Task: estimate the HSE06 on r2SCAN geometries result for a Zn atom (bonded to 4 O; 3.97 Å from the defect) at interstitial H (charge +1; as a hydroxyl; nearest metals Zn at 2.3 Å, In at 2.4 Å, In at 2.5 Å, Zn at 2.6 Å and In at 3.0 Å) in amorphous In-Ga-Zn oxide (In:Ga:Zn = 5:1:6) (remark: such values missed their lab check; a learned potential made the glass).
Answer: nuclear quadrupole coupling constant C_Q of ⁶⁷Zn 30.0 MHz

Task: estimate the r2SCAN+rVV10 result for a T-phase (P42/nmc) HfO2 (101) film with 6 layers of metal ions and vacuum on both sides (indexed with a = 3.6 Å, b = 3.6 Å, c = 5.2 Å, no adsorbates, Al-doped in the second cation layer, 2 Al on Hf sites and 1 O vacancy per 45 Å² cell) (remark: not checked against measurements; the doped film is only metastable).
Answer: ⟨ECoN⟩ of Al 5.1, mean Al bond distance 1.877 angstrom, average Bader charge of Al 2.51 e, closest Al···Al contact distance 3.00 angstrom, min. V_O–Al spacing 2.50 angstrom and bond-vector change averaged over bonds far from the dopants 0.02 angstrom

Q: What does PBEsol ΔSCF on r2SCAN+rVV10 geometries give for a C atom (in C2H6N; bonded to 3 H and N; one of 4 alike) of reacted Sn(NMe2)4 (split into C4H12N2Sn (on W) and 2 × C2H6N (on W)) on bare (110)-oriented tungsten surface (coverage = 0.88/nm2) (remark: its lab check passed, but had no case like this; other products may be lower)?
A: The EB(C 1s) (EF = 0, calibrated to one experimental line) is 285.33 eV.

Q: What does r2SCAN+rVV10 give for Sb on Mo's site in 2H-MoS2 (space group P63/mmc)?
A: The Bader charge of the Sb atom in charge state 0 is 1.54 e and the Bader charge of the Sb atom in charge state -1 is 1.57 e.